Simulation summary

Crystal  Space group  Method  Frequency of the lowest-lying optic mode at the zone centre [cm^-1]  Highest optical phonon frequency for q → 0 including the nonanalytic term [cm^-1]
caesium sodium bismuth chloride  #225  r2SCAN+rVV10  -18  287